Simulation summary

LaTcRh2Ga2 [Cmmm] was studied in r2SCAN, where its maximum local magnetic moment equals 1.16 μB, its saturation magnetisation μ_0M_s equals 0.15 T, its absolute DOS spin polarization at EF equals 12 % and its energy of the lowest non-ferromagnetic order relative to the ferromagnetic state equals 9.7 meV per magnetic atom.
Within HSE06+D3, CsTlO2 [C2/c] is found to have a mean atomic volume of 21.2 Å³/atom.